Calculated properties

Pt₇Al (No. 123)
functional: anisotropic Eliashberg theory in PBEsol
superconducting temperature by anisotropic Eliashberg theory: 0.9 K

RhIrI4Cl2 (C2)
functional: r2SCAN+rVV10
volume: 30.4 Å³ per atom

YOBr (P4/nmm)
functional: HSE
theoretical least direct gap: 5.69 eV

LaB₆ (lanthanum hexaboride) (No. 221)
functional: r²SCAN
formation energy: -0.63 eV per atom
experiment: formation enthalpy = -400.4 kJ/mol (298 K, solution calorimetry in Pt)